DFT results

Q: What does LDA give for a sheet of ZrTiSe4 (+0.8% biaxial strain in its plane)?
A: The density of states at the Fermi level is 0.119 states/eV per atom.

Task: estimate the PBEsol result for anti-CdI2-type CTa2 ((0001)-plane biaxial strain: +2.4%).
Answer: density of states at the Fermi level 0.250 states/eV per atom, mean Fermi velocity 3.925 10⁵ m/s, energy relative to the unstrained cell 26.87 meV/atom and mean in-plane stress, positive in tension 12.61 GPa

Q: What does AM05 give for Co2ZrPt2 (I4/mmm)?
A: The density of states at the Fermi level is 0.860 states/eV per atom, the spin polarisation near the Fermi level is -50.90 % and the largest spin moment on one atom is 1.595 μB.

Q: What does r2SCAN give for Heusler InMgNi2 (Fm-3m, #225) ((001)-plane biaxial strain: +1.5%)?
A: The density of states at the Fermi level is 0.607 states/eV per atom and the mean Fermi velocity is 5.753 10⁵ m/s.